Computed values

the gas-phase silylation TiBr4 + Si2H6 → Ti(SiH3)Br3 + SiH3Br by CCSD(T)//ωB97X-D3(BJ) (remark: not checked against measurements; its basis overbinds saddles with such heavy atoms, so the barrier is probably too low) -> activation enthalpy at 298 K relative to the separated reactants on the singlet surface 166.7 kJ mol⁻¹
the gas-phase reaction Hf(CH3)2Cp2 + HOSiH2OSiH2OH → Hf(OSiH2OSiH2OH)(CH3)Cp2 + CH4, second reactant: a molecular model of a pair of neighbouring silanols; surface modeled: silica by r2SCAN-D4//ωB97X-D3(BJ) (remark: not checked against measurements; a proton relay through the neighboring OH wasn't searched, and can be far lower) -> activation enthalpy at 298 K relative to the separated reactants on the singlet surface -7.0 kJ mol⁻¹